RPBE predicts that Ti cluster with 6 atoms on Ti(0001) (most stable structure located, not reacted with the substrate) (remark: the same calculation in r2SCAN+rVV10 missed its lab check; the slab's magnetism may be an artefact) has a binding energy per atom against isolated adatoms (positive if bound) of 0.38 eV, an energy to detach one atom as an isolated adatom of 0.64 eV, an energy per atom relative to the bulk metal of 0.33 eV, a binding energy per atom against free atoms (positive if bound) of 4.49 eV, an energy to split into adsorbed clusters of 4 and 2 atoms of 0.82 eV and an energy to split into adsorbed clusters of 3 and 3 atoms of 0.31 eV.

rev-vdW-DF2 gives an ordered monolayer of the sulfonic acid C12H26O3S (R-SO3H → RSO3* + ½ H2, R = dodecyl) on pristine (100) facet of Cu (grafting density 4.51 molecules/nm², 2 per simulation cell) (remark: not checked against measurements) a reaction energy per molecule (from the uncoated surface and the gas, negative if favourable) of -2.31 eV, a reaction energy per area (from the uncoated surface and the gas, negative if favourable) of -10.4 eV/nm² and a work function of the uncoated surface of 4.81 eV.

r2SCAN meta-GGA predicts that wurtzite Ga0.75Sc0.25N with O on 12.5% of the anion sites and compensating vacancies on 4.17% of the cation sites (stress-free, one quasi-random Ga34Sc12N42O6 cell, single domain) (remark: the same calculation in r2SCAN+rVV10 missed its lab check) has a piezoelectric constant d33 of 8.6 pm/V, a piezoelectric constant d31 of -3.2 pm/V, a piezoelectric constant d15 of -2.9 pm/V and a piezoelectric constant d33,f of a clamped film (along c) of 5.83 pm/V.

HSE06 on r2SCAN geometries predicts that an In atom (bonded to 5 O; to 6 O without the defect; 2.23 Å from the defect) at an O vacancy holding one H (charge +1; as H on metal; the missing O was bonded to 1 In and 2 Ga; nearest metals Ga at 1.8 Å, In at 2.2 Å, Ga at 2.3 Å, Ga at 3.4 Å and Ga at 3.7 Å) in indium gallium oxide (amorphous, 1 In per 5 Ga) (remark: such values missed their lab check, which had only other elements; a learned potential made the glass) has a quadrupole coupling C_Q of ¹¹⁵In of 366 MHz.

PBEsol on HSE06 geometries gives the C_Si-P_Si complex in β-Si3N4 (charge 0, spin 1/2, about C1 symmetry, nucleus: Si with 4 N at 1.72 to 1.76 Å, 2.73 Å from the atom with the most spin) a net spin on the atom (in its Voronoi cell) of 0.015 electrons.

ωB97M-V/SMD//B3LYP-D4 gives the HF pathway for Si–O cleavage of the SiO_xN_y model cluster Si(NHSiH3)(OSiH3)(OH)-OSiH3 in water (associative pathway, 3 additional explicit waters, etchant concentration 1 mol/L) (remark: this method missed its lab check) a gas-phase electronic part of the Gibbs energy barrier at 25 °C of -1.7 kJ/mol, a continuum solvation part of the Gibbs energy barrier at 25 °C of -9.2 kJ/mol, a zero-point part of the Gibbs energy barrier at 25 °C of 9.4 kJ/mol, a thermal enthalpy part of the Gibbs energy barrier at 25 °C of -2.5 kJ/mol and an entropic (-TΔS) part of the Gibbs energy barrier at 25 °C of 59.3 kJ/mol.

PBE0-D3(BJ)//ωB97X-D3(BJ) predicts that the gas-phase oxidative addition Ir(C2H4)Cp + CH3OH → IrH(C2H4)(CH3O)Cp (remark: the same calculation in ωB97M-V missed its lab check on activation energies) has an activation enthalpy at 298 K (from separated reactants, singlet path) of -12.0 kJ/mol.

r2SCAN meta-GGA predicts that the Mn_In defect in c-In2O3 (global-minimum configuration found for each charge state) (remark: not checked against measurements) has a relaxation volume (charge 0) of -6.0 Å³.

RPBE//rev-vdW-DF2 predicts that HCl adsorbed on Mo(110) (remark: the same calculation in rev-vdW-DF2 missed its lab check; some starts fell apart, so it may be short-lived) has an adsorption energy (negative if bound) of 0.06 eV.

PBEsol on r2SCAN+rVV10 geometries gives a vacuum-separated HfO2 (101) slab containing 6 cation planes and constructed from the tetragonal structure (space group P42/nmc) (indexed on a 3.6 × 3.6 × 5.2 Å cell, bare, doped with 1 Zr for Hf per 45 Å² cell, dopants in the outermost cation layer) (remark: the same calculation in r2SCAN+rVV10 missed its lab check; the doped film is only metastable; the doped film is only metastable with the dopants in the middle) a segregation energy from the film's middle (negative if favorable) of -0.093 eV per Zr.

optB88-vdW//rev-vdW-DF2 gives I transfer from adsorbed SiI3N(C(CH3)(NCH(CH3)2))(CH(CH3)2) to the Co/Si-terminated CoSi(100) surface (forming SiI2N(C(CH3)(NCH(CH3)2))(CH(CH3)2)* and I*) (remark: not checked against measurements; an adsorbate has partly split; a lower, chelated state may have been missed) a reaction energy (each species adsorbed separately) of -1.01 eV.

HSE06 at r2SCAN's lattice predicts that Mg on Si's site in diamond cubic Si (space group Fd-3m) (charge 0, C3v but nearly Td symmetry, atom: the defect's Mg, with 4 Si as neighbours) has a single-atom (Einstein) wavenumber (stiffest axis, with all other atoms held, 64-site cell, one k-point) of 302 cm-1.

HSE06 on r2SCAN geometries predicts that a Ga atom (bonded to 4 O; 3.64 Å from the defect) at interstitial H (charge -1; as H on metal; nearest metals Zn at 1.8 Å, In at 1.9 Å, In at 2.8 Å, Zn at 3.1 Å and Ga at 3.3 Å) in amorphous oxide with a metal composition of In:Ga:Zn = 3:1:2 (remark: such values missed their lab check; a learned potential made the glass; usually not the lowest form at this charge) has a quadrupole coupling C_Q of ⁷¹Ga of 26.4 MHz.

DFT (PBEsol) predicts that the band of the antisymmetric Si-O stretch of O bonded to two Si (one mode per cell) at the reacting site before the step O-SiHCl2* + H2O → O-SiHCl(OH)* + HCl (earlier: SiHCl3 binds at O-H and loses Cl as HCl) on a-SiO2 (4.1 OH/nm²) (1.5 nm² surface cell) (remark: one small patch, and a learned potential made the glass) has a mean length of the stretching bonds of 1.621 Å.

DFT-LDA predicts that monoclinic (P21/c) ZrO2 with Y on 3.12% of the cation sites, Sc on 3.12% of the cation sites and compensating vacancies on 1.56% of the O sites (stress-free, one quasi-random Zr30YScO63 cell) (remark: not checked against measurements) has an energy relative to the polar Pca21 phase of -35.5 meV per formula unit.

transition-state theory on r2SCAN+rVV10 predicts that a single Mo adatom on one layer of pseudomorphic Au on Ru(0001) (remark: not checked against measurements; the added element's arrangement is assumed; only a scale, as the barrier is under 3 kT) has a rate per path of hopping in the easiest direction (25 °C) of 3.3e+11 s⁻¹, a rate per path of hopping in the easiest direction (100 °C) of 4.3e+11 s⁻¹, a rate per path of hopping in the easiest direction (250 °C) of 5.9e+11 s⁻¹ and a rate per path of hopping in the easiest direction (400 °C) of 6.9e+11 s⁻¹.

r2SCAN-D4//ωB97X-D3(BJ) predicts that dissociative ionization of gaseous RhCl(CO)2 to RhCl(CO)⁺ + CO + 2e⁻ by electron impact (remark: not checked against measurements; an electronic state is unsure) has a thermochemical threshold energy at 0 K of 11.30 eV.

r2SCAN-D4/SMD//B3LYP-D4 predicts that HF-induced Ge–H bond breaking in the SiGe model cluster Ge(SiH3)3–H in water (3 extra explicit H2O, [etchant] = 1 M, direct route, no adduct) (remark: this method missed its lab check; the change with temperature is unreliable; ωB97M-V's barriers for Ge and SiGe are far above those from measured etch rates) has a log10 of the Eyring rate per bond in s⁻¹ (80 °C, 1 mol/L of etchant) of -8.3.

r2SCAN + transition-state theory with r2SCAN vibrations predicts that the Ni adatom on Ni/Si-terminated fluorite NiSi2(331) (most stable bulk-truncated termination) (remark: this method missed its lab check on pure metals' adatoms; which defect holds an off-stoichiometry is unsure; a lower path may exist; this ideal face wouldn't be stable in equilibrium) has a log10 of the surface mass-transport diffusivity δD in cm³/s at 100 °C (along [-110], stoichiometric crystal) of -48.7, a log10 of the surface mass-transport diffusivity δD in cm³/s at 300 °C (along [-110], stoichiometric crystal) of -34.6 and a log10 of the surface mass-transport diffusivity δD in cm³/s at 400 °C (along [-110], stoichiometric crystal) of -30.7.

LAK gives tetragonal Cd5Au3 (space group I4/mcm) (cell and coordinates from the r²SCAN meta-GGA) a mean Fermi velocity of 12.5 ×10⁵ m/s.

ωB97M-V//ωB97X-D3(BJ) predicts that the gas-phase dissociative electron attachment e⁻ + AlMe(SiH3) → Al(SiH3)⁻ + CH3 (remark: not checked against measurements) has a thermochemical threshold energy at 0 K of 1.40 eV.

LC-ωPBE-D3(BJ)/SMD//B3LYP-D4 gives the aqueous-phase reaction of HF2⁻ with Si(OH)3-SiH3 (Si cluster model) that breaks the Si-Si bond (no further explicit waters, etchant at 1 mol/L, associative path) (remark: this method missed its lab check; B3LYP-D4 and ωB97M-V disagree, so the saddle may be misplaced; with so few waters the separated reactants lie too high, so the etchant seems too reactive) a Gibbs energy barrier at 25 °C (largest rise from the reactants or any minimum reached first) of 63.3 kJ/mol and a log10 of the Eyring rate per bond in s⁻¹ (25 °C, 1 mol/L of etchant) of 1.7.

harmonic transition-state theory on r2SCAN+rVV10//rev-vdW-DF2 predicts that the reaction Ti(CH3)2Cp2* → Ti(CH3)Cp2* + CH3* on Al-terminated Al3Ti(110) (remark: the same calculation in rev-vdW-DF2 missed its lab check on barriers; may include the slab's own magnetism; it probably has a faster way to split; an earlier saddle may be higher) has a log10 of the forward rate constant in s⁻¹ (200 °C) of 12.6, a log10 of the forward rate constant in s⁻¹ (300 °C) of 12.8, a log10 of the forward rate constant in s⁻¹ (400 °C) of 12.9, a log10 of the backward rate constant in s⁻¹ (300 °C, per site at unit coverages) of 10.0 and a log10 of the reaction probability per collision from the gas (300 °C) of 0.0.

PBE0-D3(BJ)/SMD//B3LYP-D4 with 12 explicit outer waters predicts that the substitution of NH3 for H2O in aqueous [Pt(NH3)2(H2O)2]²⁺ to form [Pt(NH3)3(H2O)]²⁺ (remark: the same calculation in ωB97M-V/SMD missed its lab check; the method's mean absolute error on like measurements is 2.2 log units) has a log10 of the binding constant at 25 °C of 9.6.